Computed values

* Ag4Zn2Al [Cmmm]: DFT-r2SCAN a 6.886 Å, b-axis lattice constant 8.410 Å, lattice parameter c 4.094 Å